compound & case & functional & remark & surface work function prior to functionalisation [eV] \\
\hline
bare Al(111) surface & ordered monolayer of the alcohol C18H38O (R-OH → RO* + ½ H2, R = octadecyl), 4.15 molecules/nm², 2 per cell & BEEF-vdW on rev-vdW-DF2 geometries & not checked against measurements & 4.27 \\
bare Cu(100) surface & ordered monolayer of the thiol C6HF5S (R-SH → RS* + ½ H2, R = pentafluorophenyl), 3.16 molecules/nm², 2 per cell & BEEF-vdW on rev-vdW-DF2 geometries & not checked against measurements & 4.73 \\
bare Ir(111) surface & ordered monolayer of the phosphonic acid C6H7O3P (R-PO(OH)2 → RPO3* + H2, R = phenyl), 5.24 molecules/nm², 2 per cell & r²SCAN+rVV10 on rev-vdW-DF2 geometries & not checked against measurements & 5.64 \\
bare Ti(0001) surface & ordered monolayer of the thiol C10H5F17S (R-SH → RS* + ½ H2, R = 1H,1H,2H,2H-perfluorodecyl), 3.37 molecules/nm², 1 per cell & rev-vdW-DF2 & not checked against measurements; r2SCAN+rVV10's magnetism here may be an artefact & 4.58 \\
bare Au(111) surface & ordered monolayer of the amine C4H11N (R-NH2 → RNH2*, R = butyl), 5.49 molecules/nm², 2 per cell & BEEF-vdW on rev-vdW-DF2 geometries & not checked against measurements; without the herringbone reconstruction & 5.37 \\
bare Ta(110) surface & ordered monolayer of the sulfonic acid C6H6O3S (R-SO3H → RSO3* + ½ H2, R = phenyl), 5.21 molecules/nm², 2 per cell & optB88-vdW on rev-vdW-DF2 geometries & not checked against measurements; noisy by about 0.05 eV & 4.99 \\
bare Nb(110) surface & ordered monolayer of the carboxylic acid C13H26O2 (R-COOH → RCOO* + ½ H2, R = dodecyl), 3.72 molecules/nm², 2 per cell & optB88-vdW on rev-vdW-DF2 geometries & not checked against measurements; noisy by about 0.05 eV & 4.70 \\
bare Rh(111) surface & ordered monolayer of the sulfonic acid C6H6O3S (R-SO3H → RSO3* + ½ H2, R = phenyl), 4.6 molecules/nm², 2 per cell & optB88-vdW on rev-vdW-DF2 geometries & not checked against measurements; noisy by about 0.05 eV & 5.47 \\
bare Pt(111) surface & ordered monolayer of the carboxylic acid C11H5F17O2 (R-COOH → RCOO* + ½ H2, R = 1H,1H,2H,2H-perfluorodecyl), 2.5 molecules/nm², 1 per cell & optB88-vdW on rev-vdW-DF2 geometries & not checked against measurements; noisy by about 0.05 eV & 6.00 \\
clean Ta-terminated θ-TaN(0001) & ordered monolayer of the carboxylic acid C5H10O2 (R-COOH → RCOO* + ½ H2, R = butyl), 5.38 molecules/nm², 2 per cell & r²SCAN+rVV10 on rev-vdW-DF2 geometries & not checked against measurements & 5.24 \\
bare RuO2(110) & ordered monolayer of the phosphonic acid C6H7O3P (R-PO(OH)2 → RPO3H* + H*, R = phenyl, H* on a surface anion), 3.4 molecules per nm², 2 per cell & optB88-vdW on rev-vdW-DF2 geometries & not checked against measurements; r2SCAN+rVV10's magnetism here may be an artefact; noisy by about 0.05 eV & 5.76 \\
bare (110) surface of RuAl & ordered monolayer of the phosphonic acid C6H6F9O3P (R-PO(OH)2 → RPO3H* + ½ H2, R = 1H,1H,2H,2H-perfluorohexyl), 2.28 molecules/nm², 2 per cell & optB88-vdW on rev-vdW-DF2 geometries & not checked against measurements; r2SCAN+rVV10's magnetism here may be an artefact; noisy by about 0.05 eV & 4.93 \\